Calculated properties

Formula & Case & Theory & q$_{Hirshfeld}$(reacting Cl) at the TS [e] & Slab HOMO energy vs. vacuum after reaction (any gas-phase product removed) [eV] & E$_{LUMO}$ − E$_{vac}$ of the slab after reaction, with any gaseous byproduct removed [eV] & Change in outward dipole moment per cell from the pre-reaction to the post-reaction surface (any gaseous product removed) [e Å] \\
\hline
α-cristobalite SiO$_{2}$(101) slab with 4.9 single Si–OH groups per square nanometer of surface & reaction O-Si(SiCl3)Cl(OH)* + H2O → O-Si(SiCl3)(OH)2* + HCl (co-reactant's ligand exchange; following O-H* + Si2Cl6 → O-Si(SiCl3)Cl2* + HCl and then O-Si(SiCl3)Cl2* + H2O → O-Si(SiCl3)Cl(OH)* + HCl; the grafted Si is bonded to one O of the surface; SiCl3 = trichlorosilyl), 1.63 nm² cell & r2SCAN+rVV10 & -0.32 & -7.77 & -1.86 & -0.19 \\